{"formula": "hexagonal La2O3", "sg": "P-3m1", "case": "F on O's site next to Sr on La's site, charge +1, spin 1/2, on the O site with 6 La at a mean 2.73 Å, about C1 symmetry, nucleus: La with 7 O at 2.29 to 2.82 Å, 2.82 Å from the atom with the most spin", "xc": "DD-PBE0 on HSE06 geometries", "remark": "a lower, rearranged state exists; the isotropic part lacks core polarization", "¹³⁹La isotropic hyperfine coupling constant [MHz]": -23.9, "anisotropic HF constant b of ¹³⁹La (defined by A∥ = a + 2b) [MHz]": 7.30}